Computed values

r2SCAN predicts that tetragonal Mn2GaAl (I4/mmm) has a density of 6.13 g/cm³, an energy above competing phases of -1 meV/atom, a cohesive energy of 3.50 eV/atom and a states at Fermi level of 0.33 per eV per atom. HSE06 gives monoclinic CsEuYF7 (Cm) a calculated band gap of 5.1 eV. r²SCAN+rVV10 predicts that monoclinic MgSiO2(CO3) (P2_1) has a volume of 10 Å³ per atom. r²SCAN+rVV10 predicts that trigonal Co2NbMoS6 (P-3m1) (remark: the magnetic order is undecided) has a largest atomic moment of 2.16 μB, a magnetisation of 0.00 T, a size of the spin polarisation at Fermi level of 4 % and a lead of parallel spins over the best other order of -26 meV per magnetic atom. r2SCAN gives orthorhombic Ta5Si4 (Pnma) a calculated band gap of 0.0 eV. r2SCAN predicts that trigonal TiV2Co9 (P-3m1) has a largest atomic moment of 1.26 μB, a magnetisation of 0.57 T and a size of the spin polarisation at Fermi level of 93 %. r²SCAN+rVV10 gives the rhombohedral Pd3Sn2S2 (0001) surface (R-3m) a surface energy of 0.7 J/m². r2SCAN gives tetragonal Zr3MnC (P4/nmm) a bulk modulus of 119 GPa.